Calculated properties

NH2NH adsorbed on Ru(0001) precovered with 0.6 cymene per nm², 1.59 nm² cell, cymene: p-cymene by rev-vdW-DF2 → net QTAIM charge on the adsorbate -0.29 e, work-function difference between the surface with and without the adsorbate -0.46 eV, ω<sub>max</sub> of the adsorbate (harmonic) 3349 cm⁻¹
Mo((CH3)3CN)2(N(CH3)2) adsorbed on Mo(321) by rev-vdW-DF2 → net QTAIM charge on the adsorbate -1.31 e, ΔWF on adsorption, 1.67 nm² per adsorbate -0.97 eV, ω<sub>max</sub> of the adsorbate (harmonic) 3044 cm⁻¹
CHCC_ads on rhodium (211) by rev-vdW-DF2 → net QTAIM charge on the adsorbate -0.55 e, ΔWF on adsorption, 1.07 nm² per adsorbate -0.23 eV, ω<sub>max</sub> of the adsorbate (harmonic) 3115 cm⁻¹
Zr(NEtMe)4 adsorbed on TiN(111), with a full layer of O in the places of the next N, and H on one O in three, molecular adsorption, coverage 0.62 nm⁻² by r²SCAN+rVV10 (remark: an idealized termination; at best metastable, as a reacted form is lower in r2SCAN+rVV10) → net atoms-in-molecules (Bader) charge on the adsorbate 0.05 e, ΔΦ<sub>ads</sub> -0.07 eV
octafluorocyclobutane adsorbed on bare Si0.5Ge0.5(100), with buckled dimers (p(2×2)), molecular adsorption, coverage 0.82 nm⁻² by r²SCAN+rVV10 (remark: one random arrangement of the alloy) → net atoms-in-molecules (Bader) charge on the adsorbate -0.08 e, adsorption-induced change in vacuum level, ΔE<sub>vac</sub> -0.10 eV
COS on unpassivated, bare Ir(111), molecular adsorption, coverage 0.98 nm⁻² by r²SCAN+rVV10 (remark: at best metastable, as a reacted form is lower in r2SCAN+rVV10) → net atoms-in-molecules (Bader) charge on the adsorbate -0.33 e, ΔΦ<sub>ads</sub> -0.23 eV
GeCl<sub>2</sub> adsorbed on hydroxylated α-cristobalite SiO<sub>2</sub>(101) with 4.9 single Si–OH groups per nm², molecular adsorption, coverage 0.61 nm⁻² by r²SCAN+rVV10 → net atoms-in-molecules (Bader) charge on the adsorbate -0.03 e, adsorption-induced change in vacuum level, ΔE<sub>vac</sub> 0.11 eV